Relaxed structures from a DFT study of C on Si's site near the interface of nitrided SiO2 on the polar faces of 4H-SiC

They can include metastable forms and reference structures, such as a clean host or a free molecule. Learned potentials proposed many of the starting structures, and made any amorphous part.

A periodic cell (C84H3N13O62Si121, charge +2), relaxed in r2SCAN:
283
Lattice="11.0972 0 0 -0.4268 11.089 0 -0.4669 -0.38 26.8402" pbc="T T T"
C 7.979 0.715 0.525
C 1.993 2.027 0.698
C 6.391 6.556 0.726
C 3.259 7.303 0.677
C 0.071 8.086 0.674
C 10.139 2.888 0.779
N 5.013 1.385 0.909
C 1.203 5.091 0.859
N 8.69 8.877 0.928
C 10.024 9.3 0.875
N 5.475 9.576 0.857
N 2.494 10.247 0.927
N 7.1 3.613 0.962
N 4.196 4.295 0.964
N 9.272 5.798 0.999
N 10.453 10.629 0.951
Si 9.678 1.083 1.311
Si 6.677 1.917 1.34
Si 3.756 2.588 1.345
Si 5.043 7.866 1.255
Si 1.969 8.582 1.322
Si 7.162 10.067 1.256
Si 4.184 10.766 1.345
Si 1.617 0.255 1.351
Si 0.757 3.331 1.413
Si 8.784 4.106 1.421
Si 5.855 4.791 1.425
Si 2.944 5.526 1.419
Si 8.136 7.065 1.399
Si -0.176 6.292 1.466
C 1.574 0.364 3.231
C 9.701 1.116 3.203
C 6.721 1.854 3.229
C 3.718 2.591 3.24
C 5.007 7.773 3.177
C 1.996 8.499 3.221
C 7.16 10.018 3.172
C 4.159 10.729 3.231
C 0.754 3.332 3.28
C 8.845 4.083 3.285
C 5.865 4.831 3.288
C 2.889 5.567 3.286
C -0.11 6.292 3.317
C 8.004 7.069 3.264
C 10.134 9.247 3.6
Si 6.285 0.141 3.871
Si 3.305 0.872 3.876
Si 0.313 1.607 3.878
Si 8.413 2.356 3.883
Si 5.434 3.09 3.89
Si 2.463 3.83 3.906
Si 10.56 4.555 3.919
Si 7.564 5.32 3.911
Si 4.591 6.063 3.899
Si 1.603 6.785 3.912
Si 6.707 8.291 3.855
Si 3.728 9.003 3.855
Si 0.779 9.747 3.916
Si 8.823 10.512 3.885
Si 9.696 7.491 3.955
C 6.286 0.131 5.768
C 3.298 0.87 5.769
C 0.311 1.604 5.769
C 8.424 2.348 5.772
C 5.442 3.088 5.776
C 2.458 3.831 5.787
C 10.56 4.565 5.794
C 7.567 5.322 5.789
C 4.59 6.06 5.783
C 1.598 6.787 5.798
C 9.695 7.524 5.843
C 6.705 8.277 5.761
C 3.722 8.998 5.761
C 0.744 9.736 5.819
C 8.84 10.482 5.797
Si 1.597 0.385 6.408
Si 9.702 1.124 6.405
Si 6.715 1.855 6.413
Si 3.738 2.599 6.407
Si 0.749 3.335 6.406
Si 8.844 4.084 6.405
Si 5.859 4.819 6.418
Si 2.89 5.557 6.415
Si -0.106 6.287 6.426
Si 7.973 7.038 6.433
Si 5.002 7.777 6.417
Si 2.032 8.499 6.437
Si 10.127 9.254 6.439
Si 7.122 9.99 6.418
Si 4.148 10.723 6.409
C 1.594 0.362 8.285
C 9.698 1.101 8.278
C 6.715 1.857 8.297
C 3.742 2.598 8.283
C 0.746 3.332 8.283
C 8.836 4.085 8.273
C 5.858 4.816 8.302
C 2.888 5.556 8.29
C -0.123 6.302 8.295
C 7.986 7.039 8.316
C 5.001 7.772 8.304
C 2.017 8.505 8.326
C 10.127 9.255 8.319
C 7.133 9.989 8.303
C 4.147 10.722 8.301
Si -0.108 -0.109 8.947
Si 7.991 0.625 8.94
Si 5.006 1.361 8.941
Si 2.046 2.082 8.891
Si 10.103 2.84 8.87
Si 7.138 3.587 8.937
Si 1.178 5.089 8.896
Si 9.274 5.799 8.941
Si 4.156 4.322 8.95
Si 6.276 6.54 8.95
Si 3.3 7.272 8.965
Si 0.302 8.017 8.965
Si 8.418 8.767 8.952
Si 5.424 9.489 8.952
Si 2.442 10.231 8.963
C 10.093 2.831 10.719
C -0.101 -0.101 10.845
C 7.995 0.628 10.831
C 5.001 1.36 10.832
C 2.052 2.063 10.754
C 7.145 3.592 10.827
C 1.173 5.101 10.754
C 9.279 5.796 10.836
C 6.281 6.54 10.84
C 8.42 8.774 10.839
C 5.42 9.48 10.847
C 4.156 4.323 10.854
C 3.288 7.265 10.865
C 0.288 8.012 10.865
C 2.432 10.225 10.867
Si 0.737 3.332 11.152
Si 9.714 1.137 11.447
Si 8.868 4.061 11.446
Si 7.995 7.042 11.448
Si 1.598 0.387 11.517
Si 6.707 1.868 11.45
Si 3.717 2.595 11.472
Si 5.873 4.815 11.487
Si 2.856 5.535 11.5
Si -0.115 6.272 11.5
Si 4.994 7.746 11.505
Si 1.994 8.49 11.5
Si 10.125 9.274 11.489
Si 7.125 9.994 11.467
Si 4.148 10.722 11.474
C 0.746 3.316 12.882
C 9.733 1.165 13.34
C 6.692 1.879 13.315
C 8.005 7.052 13.307
C 7.117 10.004 13.349
C 3.699 2.604 13.375
C 8.909 4.044 13.36
C 5.912 4.826 13.396
C 2.833 5.497 13.432
C -0.119 6.246 13.447
C 4.976 7.719 13.421
C 1.976 8.479 13.379
C 10.12 9.307 13.393
C 4.146 10.707 13.36
C 1.602 0.408 13.499
Si 0.365 1.825 13.906
Si 8.413 2.353 13.938
Si 2.228 3.73 13.897
Si -0.372 4.382 13.909
Si 7.668 5.326 13.936
Si 3.691 8.978 13.943
Si 6.263 0.156 13.962
Si 3.344 0.881 14.021
Si 5.433 3.123 14.004
Si 9.682 7.578 13.972
Si 6.706 8.258 13.985
Si 8.81 10.547 13.959
Si 4.56 5.958 14.066
Si 1.575 6.727 14.098
Si 0.726 9.735 14.087
C 0.742 3.297 15.188
O 7.961 5.445 15.546
H 6.717 8.25 15.465
O 3.647 0.966 15.642
O 8.399 2.188 15.574
O 3.493 8.941 15.564
O 8.562 10.737 15.59
N 6.31 0.408 15.702
O 4.559 5.678 15.701
N 9.508 7.772 15.679
N 5.383 3.102 15.759
N 0.742 9.422 15.829
N 1.642 6.791 15.871
Si 7.933 0.752 16.211
Si 5.065 1.463 16.311
H 0.722 3.272 16.277
Si 2.142 8.433 16.312
Si 8.994 6.313 16.447
Si 5.017 4.495 16.745
O 10.37 5.439 16.699
Si -0.619 8.774 16.713
Si 0.62 6.25 17.192
O 6.129 5.17 17.721
O 0.037 7.681 17.733
O 7.926 0.871 17.788
O 3.912 3.931 17.831
O 8.233 6.762 17.768
O 2.602 8.41 17.836
O 9.755 9.687 17.834
O 4.914 1.522 17.925
Si 6.876 6.349 18.534
O 1.161 5.651 18.621
O 5.959 7.678 18.69
O 0.279 0.646 18.834
Si 3.994 2.594 18.761
O 2.516 1.986 18.972
Si 10.006 10.468 19.224
Si 7.621 0.383 19.29
O 6.026 10.342 19.332
Si 2.473 8.849 19.372
O 2.073 10.415 19.375
Si 1.723 0.735 19.571
Si 5.536 8.836 19.742
O 9.002 -0.247 19.809
O 7.427 5.817 19.951
Si 0.677 6.377 20.033
O 3.95 8.774 20.012
O 10.136 6.221 20.118
O 1.436 7.83 20.108
O 7.406 1.73 20.156
O 4.621 2.827 20.225
O -0.381 9.794 20.56
Si 8.802 5.522 20.751
O 8.923 3.895 20.873
O 6.233 8.444 21.145
O 1.42 0.853 21.177
Si 7.918 2.711 21.348
O 1.165 5.652 21.411
Si 5.122 2.624 21.741
Si 0.209 10.659 21.82
O 6.547 3.377 21.927
O 5.408 1.073 22.149
O 8.579 6.135 22.229
O 7.575 10.438 22.178
O 8.659 1.843 22.511
Si 6.592 9.208 22.501
O 10.529 0.028 22.777
O 3.982 3.132 22.762
O 1.258 9.888 22.795
Si 8.978 0.331 22.991
Si 1.29 5.788 23.005
O 5.29 9.803 23.252
O 2.371 6.914 23.437
Si 5.259 0.233 23.518
Si 7.707 6.615 23.473
O 7.326 8.172 23.463
O 1.814 4.379 23.577
O 6.364 5.722 23.645
O -0.079 6.168 23.785
O 3.705 0.224 23.891
Si 3.177 3.669 24.038
Si 2.023 10.347 24.147
O 8.643 0.03 24.579
O 6.128 0.867 24.766
O 4.186 4.686 24.802
Si 5.288 5.862 24.826
O 8.593 6.52 24.814
O 4.581 7.324 24.775
Si 2.979 7.525 24.789
O 2.552 9.055 24.945
O 1.483 0.115 25.126
O 2.645 2.535 25.078
Si 10.09 6.069 25.096
O -0.063 2.162 25.182
O 8.249 2.394 25.346
Si 7.592 0.886 25.469
O 9.98 4.483 25.484
Si 1.413 1.646 25.646
Si 9.729 2.914 25.791
O 2.47 6.707 26.116
O -0.394 7.217 26.147
O 6.154 5.84 26.198
H 0.785 4.717 26.608

A periodic cell (C84H3N13O62Si121, charge +1, net moment 1 μB), relaxed in r2SCAN:
283
Lattice="11.0972 0 0 -0.4268 11.089 0 -0.4669 -0.38 26.8402" pbc="T T T"
C 7.975 0.714 0.525
C 1.991 2.026 0.698
C 6.386 6.556 0.729
C 3.256 7.303 0.682
C 0.063 8.088 0.674
C 10.136 2.887 0.779
N 5.01 1.383 0.909
C 1.199 5.091 0.859
N 8.681 8.878 0.908
C 10.016 9.303 0.864
N 5.47 9.573 0.854
N 2.49 10.245 0.925
N 10.445 10.633 0.927
N 7.098 3.612 0.961
N 4.194 4.293 0.964
N 9.268 5.797 0.995
Si 9.678 1.076 1.313
Si 6.674 1.915 1.345
Si 5.039 7.865 1.264
Si 1.964 8.581 1.331
Si 7.16 10.061 1.26
Si 4.18 10.762 1.35
Si 1.61 0.25 1.356
Si 3.754 2.586 1.351
Si 0.754 3.331 1.419
Si 8.781 4.106 1.425
Si 5.853 4.79 1.429
Si 2.94 5.525 1.424
Si 8.132 7.066 1.402
Si -0.181 6.294 1.472
C 1.571 0.357 3.229
C 9.699 1.109 3.2
C 6.72 1.851 3.23
C 3.716 2.588 3.242
C 5.007 7.771 3.181
C 1.997 8.497 3.224
C 7.16 10.017 3.169
C 4.157 10.726 3.232
C 0.751 3.327 3.281
C 8.843 4.08 3.286
C 5.864 4.828 3.29
C 2.887 5.564 3.288
C -0.113 6.289 3.317
C 8.004 7.066 3.263
C 10.136 9.236 3.516
Si 6.287 0.135 3.871
Si 3.298 0.865 3.877
Si 0.31 1.598 3.88
Si 8.415 2.348 3.884
Si 5.432 3.087 3.893
Si 2.46 3.827 3.909
Si 10.559 4.555 3.921
Si 7.565 5.322 3.912
Si 4.59 6.061 3.901
Si 1.599 6.785 3.914
Si 6.71 8.29 3.855
Si 3.723 8.999 3.857
Si 0.758 9.733 3.92
Si 8.839 10.489 3.887
Si 9.699 7.507 3.956
C 6.286 0.129 5.768
C 3.297 0.867 5.77
C 0.309 1.598 5.769
C 8.424 2.345 5.772
C 5.441 3.087 5.777
C 2.456 3.829 5.788
C 10.56 4.562 5.796
C 7.566 5.321 5.79
C 4.589 6.059 5.785
C 1.596 6.787 5.799
C 9.693 7.516 5.83
C 6.708 8.277 5.762
C 3.722 8.996 5.763
C 0.752 9.734 5.808
C 8.835 10.483 5.784
Si 1.595 0.37 6.411
Si 9.699 1.11 6.406
Si 6.716 1.853 6.412
Si 3.736 2.595 6.407
Si 0.746 3.328 6.408
Si 8.843 4.08 6.405
Si 5.86 4.818 6.418
Si 2.885 5.558 6.417
Si -0.114 6.29 6.428
Si 7.982 7.04 6.433
Si 5.005 7.778 6.417
Si 2.026 8.504 6.438
Si 10.127 9.251 6.426
Si 7.131 9.992 6.418
Si 4.149 10.722 6.407
C 1.594 0.364 8.284
C 9.7 1.103 8.277
C 6.715 1.857 8.298
C 3.741 2.597 8.283
C 0.746 3.332 8.285
C 8.836 4.085 8.274
C 5.857 4.816 8.304
C 2.888 5.556 8.292
C -0.121 6.301 8.296
C 7.986 7.039 8.317
C 5.001 7.773 8.306
C 2.018 8.504 8.327
C 10.128 9.256 8.313
C 7.132 9.989 8.304
C 4.147 10.722 8.302
Si -0.107 -0.108 8.943
Si 7.994 0.625 8.938
Si 5.006 1.361 8.939
Si 2.044 2.077 8.894
Si 10.103 2.837 8.873
Si 7.14 3.588 8.936
Si 4.154 4.321 8.949
Si 1.175 5.088 8.899
Si 9.276 5.8 8.94
Si 8.419 8.768 8.948
Si 6.278 6.541 8.95
Si 3.299 7.272 8.964
Si 0.302 8.017 8.962
Si 5.426 9.49 8.951
Si 2.439 10.232 8.96
C 10.095 2.834 10.719
C -0.101 -0.1 10.844
C 7.996 0.63 10.832
C 5 1.362 10.832
C 2.053 2.066 10.752
C 7.146 3.593 10.829
C 1.174 5.102 10.757
C 9.279 5.797 10.838
C 6.281 6.541 10.842
C 8.421 8.776 10.838
C 5.42 9.481 10.848
C 4.155 4.324 10.856
C 3.288 7.266 10.867
C 0.288 8.014 10.866
C 2.432 10.226 10.868
Si 0.74 3.331 11.163
Si 9.717 1.141 11.445
Si 6.707 1.869 11.447
Si 8.873 4.061 11.447
Si 7.996 7.044 11.446
Si 1.598 0.392 11.512
Si 3.713 2.596 11.469
Si 5.873 4.817 11.485
Si 2.854 5.536 11.499
Si -0.113 6.272 11.499
Si 4.993 7.748 11.502
Si 1.993 8.492 11.498
Si 10.126 9.277 11.486
Si 7.126 9.996 11.463
Si 4.148 10.723 11.471
C 0.741 3.325 12.886
C 9.732 1.168 13.342
C 6.691 1.881 13.315
C 8.004 7.055 13.309
C 7.117 10.007 13.349
C 3.696 2.607 13.377
C 8.908 4.048 13.364
C 5.911 4.829 13.397
C 2.832 5.5 13.435
C 4.976 7.721 13.422
C 1.975 8.483 13.38
C 10.119 9.309 13.394
C 4.144 10.71 13.36
C 1.599 0.413 13.5
C -0.121 6.25 13.451
Si 0.365 1.835 13.911
Si 8.413 2.356 13.935
Si 2.221 3.732 13.901
Si -0.367 4.38 13.914
Si 7.668 5.328 13.934
Si 3.691 8.981 13.941
Si 6.262 0.158 13.957
Si 3.341 0.885 14.017
Si 5.429 3.125 13.998
Si 9.683 7.58 13.968
Si 6.706 8.261 13.982
Si 8.811 10.552 13.955
Si 4.559 5.961 14.063
Si 1.574 6.729 14.094
Si 0.725 9.741 14.082
C 0.742 3.297 15.208
O 7.955 5.451 15.55
H 6.717 8.256 15.463
O 3.645 0.967 15.642
O 8.396 2.191 15.574
O 3.493 8.942 15.565
O 8.561 10.738 15.591
N 6.308 0.409 15.701
O 4.56 5.683 15.703
N 9.508 7.775 15.68
N 5.382 3.104 15.759
N 0.742 9.428 15.831
N 1.638 6.794 15.873
Si 7.93 0.755 16.204
Si 5.064 1.465 16.305
H 0.727 3.271 16.297
Si 2.14 8.437 16.307
Si 8.99 6.319 16.444
Si 5.015 4.496 16.739
O 10.362 5.444 16.711
Si -0.619 8.776 16.709
Si 0.615 6.256 17.19
O 6.125 5.169 17.724
O 0.034 7.686 17.736
O 7.924 0.872 17.784
O 3.912 3.934 17.831
O 8.227 6.769 17.767
O 2.599 8.417 17.835
O 9.753 9.689 17.834
O 4.911 1.522 17.922
Si 6.872 6.351 18.529
O 1.158 5.656 18.621
O 5.953 7.678 18.69
O 0.276 0.651 18.832
Si 3.993 2.595 18.755
O 2.513 1.99 18.971
Si 10.003 10.471 19.221
Si 7.619 0.385 19.284
O 6.025 10.343 19.33
Si 2.469 8.853 19.369
O 2.07 10.42 19.378
Si 1.72 0.74 19.569
Si 5.532 8.838 19.741
O 8.999 -0.242 19.806
O 7.423 5.82 19.949
Si 0.673 6.382 20.03
O 3.946 8.778 20.011
O 10.131 6.225 20.117
O 1.433 7.835 20.108
O 7.402 1.732 20.15
O 4.617 2.824 20.222
O -0.384 9.801 20.559
Si 8.798 5.525 20.749
O 8.919 3.897 20.867
O 6.229 8.446 21.143
O 1.413 0.86 21.174
Si 7.913 2.712 21.344
O 1.159 5.657 21.409
Si 5.117 2.624 21.739
Si 0.205 10.666 21.819
O 6.542 3.379 21.921
O 5.41 1.074 22.147
O 8.573 6.134 22.226
O 7.577 10.436 22.174
O 8.654 1.843 22.504
Si 6.592 9.208 22.5
O 10.524 0.033 22.776
O 3.977 3.13 22.758
O 1.257 9.895 22.79
Si 8.972 0.332 22.993
Si 1.282 5.789 23.005
O 5.291 9.806 23.25
O 2.359 6.917 23.437
Si 5.26 0.236 23.519
Si 7.705 6.611 23.476
O 7.325 8.169 23.459
O 1.811 4.378 23.566
O 6.361 5.72 23.644
O -0.089 6.162 23.781
O 3.704 0.226 23.883
Si 3.172 3.668 24.037
Si 2.022 10.351 24.145
O 8.634 0.028 24.575
O 6.129 0.87 24.763
O 4.182 4.687 24.793
Si 5.283 5.864 24.825
O 8.591 6.516 24.811
O 4.576 7.324 24.751
Si 2.975 7.525 24.789
O 2.552 9.058 24.935
O 1.481 0.119 25.119
O 2.639 2.534 25.072
Si 10.088 6.066 25.102
O -0.065 2.162 25.181
O 8.251 2.39 25.342
Si 7.59 0.885 25.479
O 9.978 4.479 25.478
Si 1.41 1.647 25.654
Si 9.728 2.912 25.799
O 2.476 6.707 26.114
O -0.392 7.216 26.141
O 6.145 5.849 26.195
H 0.784 4.716 26.61

A periodic cell (C84H3N13O62Si121), relaxed in r2SCAN:
283
Lattice="11.0972 0 0 -0.4268 11.089 0 -0.4669 -0.38 26.8402" pbc="T T T"
C 7.907 0.752 0.537
C 1.961 2.051 0.716
C 3.135 7.366 0.738
C 10.087 2.938 0.779
C 6.318 6.605 0.753
N 4.971 1.416 0.923
C 1.187 5.075 0.861
N 8.568 9.023 0.888
N 5.407 9.61 0.864
N 10.335 10.86 0.882
N 7.063 3.652 0.966
N 4.169 4.326 0.977
N 9.182 5.842 0.986
C 9.884 9.532 1.035
N 2.435 10.297 0.974
Si -0.212 6.476 1.225
Si 9.628 1.164 1.293
Si 6.638 1.956 1.343
Si 4.967 7.911 1.295
Si 7.1 10.101 1.251
Si 1.539 0.305 1.383
Si 3.721 2.619 1.361
Si 0.723 3.365 1.419
Si 8.755 4.17 1.418
Si 5.822 4.824 1.441
Si 2.886 5.544 1.438
Si 8.095 7.124 1.411
Si 4.135 10.798 1.37
Si 1.865 8.696 1.519
C -0.235 8.603 1.667
C 9.698 1.113 3.186
C 6.717 1.869 3.232
C -0.087 6.266 3.249
C 5.023 7.786 3.208
C 10.322 9.099 3.205
C 7.171 10.021 3.163
C 1.568 0.362 3.261
C 3.712 2.601 3.256
C 0.748 3.321 3.285
C 8.843 4.088 3.284
C 5.863 4.845 3.304
C 2.89 5.571 3.305
C 8.022 7.085 3.273
C 2.078 8.512 3.348
C 4.166 10.742 3.257
Si 8.92 10.431 3.776
Si 6.308 0.15 3.872
Si 3.301 0.877 3.89
Si 0.307 1.606 3.881
Si 8.42 2.352 3.876
Si 5.433 3.101 3.896
Si 2.453 3.836 3.91
Si 10.574 4.577 3.884
Si 7.575 5.335 3.907
Si 4.59 6.074 3.909
Si 1.591 6.778 3.915
Si 9.759 7.468 3.918
Si 6.73 8.296 3.856
Si 3.768 9.012 3.91
Si 0.802 9.726 3.961
C 8.885 10.451 5.707
C 6.308 0.135 5.773
C 3.31 0.871 5.787
C 0.32 1.603 5.773
C 8.435 2.342 5.77
C 5.449 3.093 5.785
C 2.462 3.833 5.796
C 10.568 4.566 5.785
C 7.577 5.324 5.792
C 4.597 6.066 5.798
C 1.604 6.787 5.812
C 9.716 7.519 5.804
C 6.722 8.276 5.766
C 3.752 9.007 5.806
C 0.762 9.739 5.826
Si 1.604 0.376 6.416
Si 9.714 1.095 6.373
Si 6.73 1.859 6.408
Si 3.744 2.602 6.41
Si 0.75 3.335 6.401
Si 8.858 4.081 6.392
Si 5.871 4.825 6.417
Si 2.892 5.561 6.419
Si -0.105 6.29 6.418
Si 8.005 7.043 6.418
Si 5.025 7.781 6.429
Si 2.042 8.504 6.442
Si 10.147 9.24 6.417
Si 7.165 9.99 6.386
Si 4.171 10.731 6.42
C 1.606 0.367 8.291
C 9.709 1.093 8.26
C 6.726 1.859 8.301
C 3.752 2.601 8.291
C 0.754 3.333 8.287
C 8.847 4.083 8.271
C 5.869 4.818 8.308
C 2.898 5.558 8.3
C -0.112 6.301 8.296
C 8.001 7.038 8.313
C 5.018 7.772 8.319
C 2.031 8.506 8.336
C 10.139 9.253 8.31
C 7.154 9.991 8.289
C 4.163 10.729 8.315
Si -0.098 -0.111 8.935
Si 8.007 0.624 8.928
Si 5.018 1.366 8.941
Si 2.054 2.08 8.893
Si 10.112 2.831 8.86
Si 7.151 3.589 8.932
Si 4.165 4.324 8.95
Si 1.183 5.09 8.896
Si 9.288 5.798 8.934
Si 6.294 6.541 8.949
Si 8.432 8.766 8.941
Si 5.444 9.493 8.945
Si 3.311 7.273 8.966
Si 0.313 8.014 8.958
Si 2.452 10.233 8.961
C 10.103 2.83 10.713
C -0.093 -0.101 10.842
C 8.005 0.629 10.829
C 5.01 1.364 10.838
C 2.062 2.067 10.755
C 7.155 3.593 10.83
C 1.183 5.102 10.759
C 9.288 5.796 10.838
C 6.292 6.54 10.846
C 8.43 8.775 10.837
C 5.432 9.482 10.849
C 4.164 4.325 10.861
C 3.298 7.266 10.873
C 0.296 8.014 10.868
C 2.441 10.226 10.873
Si 0.747 3.33 11.159
Si 9.725 1.14 11.44
Si 6.717 1.869 11.445
Si 8.882 4.059 11.441
Si 8.006 7.043 11.443
Si 1.605 0.392 11.507
Si 3.721 2.597 11.469
Si 5.882 4.817 11.485
Si 2.861 5.536 11.499
Si -0.104 6.272 11.496
Si 5.004 7.749 11.501
Si 2.001 8.492 11.498
Si 10.133 9.277 11.482
Si 7.136 9.996 11.46
Si 4.157 10.723 11.469
C 0.746 3.324 12.884
C 9.738 1.167 13.341
C 6.698 1.88 13.317
C 8.011 7.054 13.309
C 7.123 10.006 13.349
C 3.701 2.606 13.38
C 8.915 4.046 13.363
C 5.917 4.827 13.401
C 2.837 5.5 13.439
C 4.982 7.721 13.426
C 1.98 8.482 13.385
C 10.123 9.309 13.394
C 4.15 10.708 13.362
C 1.604 0.413 13.5
C -0.115 6.249 13.454
Si 0.37 1.835 13.909
Si 8.419 2.355 13.934
Si 2.225 3.732 13.9
Si -0.362 4.379 13.911
Si 7.675 5.326 13.932
Si 3.696 8.98 13.943
Si 6.267 0.157 13.956
Si 3.345 0.884 14.016
Si 5.435 3.123 13.999
Si 9.688 7.579 13.966
Si 6.713 8.26 13.981
Si 8.816 10.552 13.955
Si 4.565 5.96 14.064
Si 1.579 6.729 14.099
Si 0.727 9.742 14.08
C 0.747 3.296 15.206
O 7.964 5.445 15.548
H 6.727 8.255 15.462
O 3.644 0.963 15.643
O 8.399 2.191 15.575
O 3.494 8.943 15.569
O 8.562 10.74 15.592
N 6.308 0.408 15.703
O 4.561 5.678 15.706
N 9.511 7.771 15.679
N 5.382 3.098 15.762
N 0.737 9.431 15.83
N 1.641 6.799 15.883
Si 7.93 0.755 16.206
Si 5.062 1.461 16.308
H 0.731 3.271 16.296
Si 2.137 8.446 16.309
Si 8.996 6.315 16.442
Si 5.012 4.489 16.74
O 10.37 5.444 16.716
Si -0.623 8.777 16.708
Si 0.617 6.261 17.201
O 6.126 5.157 17.722
O 0.03 7.691 17.74
O 7.914 0.873 17.785
O 3.905 3.928 17.832
O 8.231 6.759 17.765
O 2.581 8.452 17.84
O 9.737 9.684 17.831
O 4.9 1.519 17.927
Si 6.876 6.339 18.526
O 1.153 5.663 18.635
O 5.958 7.67 18.672
O 0.293 0.627 18.819
Si 3.988 2.594 18.767
O 2.51 1.987 19.002
Si 10 10.465 19.217
Si 7.615 0.389 19.29
O 6.032 10.332 19.332
Si 2.468 8.856 19.385
O 2.09 10.427 19.439
Si 1.713 0.735 19.598
Si 5.539 8.822 19.733
O 9.005 -0.221 19.804
O 7.422 5.801 19.942
O 3.953 8.757 20.001
O 10.123 6.218 20.131
Si 0.666 6.382 20.051
O 1.428 7.837 20.113
O 7.394 1.738 20.15
O 4.615 2.838 20.228
O -0.4 9.787 20.554
Si 8.786 5.521 20.769
O 8.912 3.892 20.895
O 6.234 8.41 21.128
O 1.357 0.858 21.191
Si 7.901 2.706 21.362
O 1.154 5.67 21.428
Si 5.107 2.626 21.751
Si 0.161 10.65 21.832
O 6.532 3.382 21.929
O 5.409 1.073 22.131
O 7.53 10.422 22.149
O 8.539 6.149 22.229
O 8.626 1.817 22.514
Si 6.557 9.187 22.49
O 10.469 -0.009 22.782
O 3.969 3.118 22.775
O 1.21 9.877 22.799
Si 8.918 0.299 23.005
Si 1.257 5.787 23.034
O 5.23 9.783 23.192
Si 5.217 0.215 23.488
Si 7.696 6.616 23.506
O 2.317 6.923 23.478
O 7.283 8.168 23.47
O 1.805 4.37 23.557
O 6.357 5.714 23.68
O 3.652 0.237 23.802
O -0.117 6.133 23.8
Si 3.154 3.658 24.053
Si 1.996 10.354 24.14
O 8.55 -0.039 24.568
O 4.542 7.318 24.746
O 6.061 0.808 24.761
O 4.162 4.682 24.804
Si 5.259 5.866 24.846
O 8.612 6.549 24.812
Si 2.946 7.538 24.825
O 2.566 9.085 24.93
O 1.479 0.109 25.135
O 2.599 2.526 25.075
Si 10.054 5.928 25.12
O -0.118 2.071 25.201
O 8.186 2.307 25.337
O 9.839 4.339 25.309
Si 7.518 0.823 25.494
Si 1.377 1.633 25.68
Si 9.662 2.83 25.788
O 6.101 5.883 26.223
O 2.436 6.77 26.165
O -0.473 6.654 26.438
H 0.829 4.66 26.612
